Simulation summary

W [Pm-3n], Br migration by the interstitial mechanism, at the highest saddle for diffusion in three dimensions, Br next to 5 W, host W displaced off the lattice sites / DFT-r2SCAN / ħω of Br (softer of two modes perpendicular to the path, fixed host) 32 meV / ħω of Br (stiffer of two modes perpendicular to the path, fixed host) 51 meV